Computed values

With GGA-PBEsol, we obtain for perovskite CaTiO3 with 2 La for Ca and 2 Sc for Ti in 8 formula units (one quasi-random cell, stress-free) (remark: not checked against measurements; the perovskite cell's tilts and polarity may come from its cation order) an excess energy over a mechanical mixture of 0.75 perovskite CaTiO3 and 0.25 perovskite LaScO3 of 57.5 meV per formula unit.